Computed values

We ran PBEsol on Rb$_{5}$TlC$_{2}$O$_{6}$F$_{2}$ (Pm) (remark: without LO-TO splitting) and found that its highest Γ-point phonon frequency is 1421 cm⁻¹.